DFT results

Crystal & Space group & System & Method & Remark & Result \\
\hline
YGG (YGG) & - & native Y interstitial (Y_i) & HSE06 & further charges may be stable & transition level above valence band (+3/+1) 4.11 eV; transition level below conduction band (+3/+1) 1.24 eV; transition level above valence band (+1/0) 5.32 eV; transition level below conduction band (+1/0) 0.03 eV \\
(01-1)-oriented Gd3La5O12 surface & P1 & LaO-terminated, with O beneath, from the bulk band edges & HSE06 & - & electron affinity 0.1 eV \\
NpH3CPO5 & P-1 & - & r²SCAN+rVV10 & - & calculated layer band gap 1.08 eV; calculated layer least direct gap 1.08 eV; calculated layer band gap with spin-orbit coupling 0.77 eV \\
Mg2O3Zn & Cmc2_1 & Mg-site Al (AlMg), in the growth that favours it most & r²SCAN with HSE06 band edges & - & formation energy with Fermi level in mid gap -0.97 eV \\
SrNiIn4 & Cmcm & (010) surface, ending in half a plane of In over In & r²SCAN & - & outer atoms move out from slab middle (In) -0.24 Å \\
Yb3Pd & Pnma & dilute Si solute & r²SCAN & it replaces Pd; with a chemical potential of -2.06 eV for the replaced atom & heat of solution from its element -1.29 eV \\
zinc blende Ge0.5Si0.5 & - & Ge vacancy (VGe), in the growth that favours it most & r²SCAN with HSE06 band edges & - & formation energy with Fermi level at valence band top (charge +2) 4.08 eV; formation energy with Fermi level at valence band top (charge -1) 3.73 eV; formation energy with Fermi level at valence band top (charge -2) 4.32 eV; formation energy with Fermi level at valence band top (charge -3) 5.49 eV; formation energy with Fermi level at valence band top (charge -4) 7.04 eV \\
CuPt-type In0.5Ga0.5P & - & Ga-site Si (SiGa) & DD-RSH-CAM & - & transition level above valence band (+1/0) 1.55 eV; transition level below conduction band (+1/0) 0.01 eV \\
GaN3Sr3 & P6_3/m & Sr-site La (LaSr) & r²SCAN with HSE06 band edges & - & transition level above valence band (+1/0) 1.41 eV; transition level below conduction band (+1/0) 0.02 eV \\
KEuPdO3 & C2/m & (100) surface, ending in O over EuO, from the bulk band edges & r²SCAN & - & ionization energy 3.2 eV \\
(101)-oriented Al8Cr4Nd surface & I4/mmm & terminated by half a layer of Al, with Al and Cr2Al2 beneath and, on the other side, terminated by half a layer of Al, with NdCr2Al2 beneath & r²SCAN & - & mean surface energy 1.58 J/m²; mean tensile surface stress averaged over directions 0.3 N/m \\
ErMnNi4 & F-43m & dilute Bi solute & r²SCAN & it replaces Mn & heat of solution at saturation 1.47 eV; change of volume 8.4 Å³ per solute atom \\